DFT results

At the HSE06 with independent particles level, monoclinic Li2BaW2O8 (C2/c) (wavelength: 589) shows an α_HSE06(589 nm) of 0 per μm, an independent-particle optical dielectric constant from the HSE06 band structure of 3.02 and a constringence from HSE06 hybrid-functional bands of 42.3. At the r²SCAN level, rhombohedral Fe7Si6 (R-3) shows a volume of 10.2 Å3/atom. At the r²SCAN level, monoclinic CaMg5Ta2O2N6 (Pm) shows a ΔEf of -1.65 eV atom⁻¹. According to r²SCAN+rVV10, AlTeBr (Pnnm) has a ΔEf of -0.87 eV atom⁻¹. Measurements on IrTe3 (phase not stated) find a density of 9.5 g/cm³ (298 K). At the r²SCAN+rVV10 level, orthorhombic IrTe3 (Pnnm) shows a crystal density of 9.24 g/cc, an E_hull (compound itself excluded from the hull) of -11 meV per atom and a cohesive energy (E_coh) of 4.06 eV atom⁻¹. According to r²SCAN's bands fitted to HSE06's (without spin-orbit coupling), rhombohedral Li3PbBi3Te7 (R3) (temperature: 600, bands: hse06, carriers: electrons, doping: 19) has a HSE06 energy gap Eg of the underlying band structure of 1.42 eV. According to an optimally tuned hybrid (PBE-based), NaN3 (C2/m) has a calculated smallest vertical gap minus fundamental gap at the optimally tuned hybrid level of 0.48 eV, a tuned percentage of short-range HF exchange of 44.6 % and a spread Ω of the Wannier function used in the optimal tuning of 2.34 Å². At the r²SCAN+rVV10 level, P4Se3 (P21/m) shows a net magnetic moment μ of 0.00 μ_B/atom. According to HSE06, trigonal lanthanum oxytelluride (P-3m1) has a calculated minimum direct band gap of 2.17 eV and a calculated electronic band gap Eg with SOC included of 1.76 eV. According to phonons at Γ and the response to a field (r²SCAN+rVV10), monoclinic Se2S (C2) (temperature: 600, bands: hse06, carriers: holes, doping: 19) has an AMSET input static dielectric constant ε0 of 8.9 and an effective polar optical phonon energy of 21 meV. According to Boltzmann equation in PET-MAD, on a structure that the potential relaxed and DFT didn't, with S's mass set to 79, cubic PtSiS (P213) (temperature: 300, mass of: S, mass: 79.0) has an average lattice thermal conductivity at 300 K from the Boltzmann transport equation (machine-learned potential, mass of one element changed) of 27.86 W m⁻¹ K⁻¹, a κL along the highest-κL direction with one element's mass modified (BTE, MLIP, 300 K) of 27.86 W m⁻¹ K⁻¹, a lattice thermal conductivity along the least conductive direction at 300 K (BTE, machine-learned potential, atomic mass of one element changed) of 27.86 W m⁻¹ K⁻¹, a κL,max/κL,min at 300 K with the mass of one element altered (MLIP, BTE) of 1.00, an isotopically pure κ_lat at 300 K (orientational average, phonon BTE, machine-learned force field, mass substitution on one element) of 28.63 W m⁻¹ K⁻¹ and a phonon ⟨Γ/ω⟩ at 300 K (MLIP, BTE, modified mass for one element) of 0.27 %. At the r²SCAN level, monoclinic ordered SrMg2In0.75Ga0.75Al0.5N4 (Cm) shows a volume of 13.5 Å3/atom. At the r²SCAN level, tetragonal LaCuAsO (P4/nmm) shows a net magnetic moment μ of 0.00 μ_B/atom. According to r²SCAN, orthorhombic K3WN3 (Cmcm) has a shear modulus of 28 GPa and an elastic modulus of 72 GPa. At the r²SCAN level, the (110) surface of HfTiO4 (I41/amd) shows a surface energy of 0.94 J m⁻². According to PBEsol, hexagonal Lu2SnN (P63/mmc) has a calculated bandgap of 0.00 eV. According to r²SCAN+rVV10, a (10-12) slab of trigonal Ge3Te2Se (P-3m1) has an ionization potential (IP) of 4.39 eV. At the r²SCAN level, cubic Sr4TlPb3 (Im-3m) shows a crystal density of 7.08 g/cc, an E_hull (compound itself excluded from the hull) of 64 meV per atom, a cohesive energy (E_coh) of 2.84 eV atom⁻¹ and a DOS at the Fermi level of 0.62 per eV per atom. According to r²SCAN+U, trigonal MgTiTeO6 (P312) has a net magnetic moment μ of 0.00 μ_B/atom. At the PBEsol level, tetragonal Nb2GeSi2As (P4mm) shows a shear modulus of 121 GPa and an elastic modulus of 292 GPa. At the the Boltzmann equation for a metal (on r²SCAN's electron-phonon coupling, with PBEsol's spin-orbit correction) level, hexagonal Zr5Sn3O (P63/mcm) (spin-orbit: if heavy) shows a ρph(300 K) from r2SCAN with any SOC correction of 75.66 μΩ·cm, a minimum over directions of the phonon-limited resistivity ρ at 300 K (r2SCAN, with SOC correction if any) of 37.44 μΩ·cm, a maximum-to-minimum directional resistivity ratio from r2SCAN with any spin-orbit coupling correction of 4.13, an electron MFP at 300 K (r²SCAN, incl. SOC correction if any) of 3.8 nm, a Drude relaxation time at 300 K (r2SCAN, with any spin-orbit correction) of 8.4 fs and a line resistivity at 8 nm linewidth and 300 K (square cross-section, r2SCAN with any spin-orbit coupling correction) of 44.0 μΩ·cm. According to G₀W₀@HSE06 with spin-orbit coupling, CsSrI3 (Cmcm) (start: HSE06) has a calculated bandgap of 6.14 eV. According to PBEsol, rhombohedral In3SeS3 (R3m) has a crystal density of 5.40 g/cc, an E_hull (compound itself excluded from the hull) of 25 meV per atom and a DOS at the Fermi level of 0.14 per eV per atom. According to r²SCAN, tetragonal BaCu6Au2Te3 (P4mm) has a ΔEf of -0.29 eV atom⁻¹. According to r²SCAN+U, orthorhombic vanadium(II) oxide (Cmcm) has a shear modulus of 109 GPa and an elastic modulus of 274 GPa. According to r²SCAN, a (100) slab of tetragonal Nd2SnS4 (I-42d) (remark: perhaps lowered by a distortion) has a surface energy of 0.62 J m⁻². At the r²SCAN level, a (01-13) slab of trigonal W2Re6B (P-3m1) shows an E_vac − EF of 5.02 eV. According to r²SCAN, orthorhombic Sc3Os2IrGe2B (Amm2) has a shear modulus of 114 GPa and an elastic modulus of 283 GPa. Experimentally, BaCO3 (Pnma) has a refractive index of 1.6 (pigment) and a size of the birefringence of 0.148 (witherite, at 589 nm, gamma minus alpha). According to r²SCAN with independent particles and HSE06's gap, at long wavelengths, witherite (barium carbonate) (gap: HSE06, wavelength: 589, thickness: 500) has a zero-frequency IPA refractive index n(0) of 1.64 and a Δn(ω→0) in the IPA of 0.138. According to r²SCAN, SrMgCoH6 (P4/nmm) (remark: the magnetic order is undecided) has a net magnetic moment μ of 0.00 μ_B/atom. At the HSE06 level, triclinic BaGa2SiS6 (P1) shows a volume of 23.4 Å3/atom. At the r²SCAN level, Ag2Sn2Si3As6 (I-42m) shows a bulk modulus K of 53 GPa.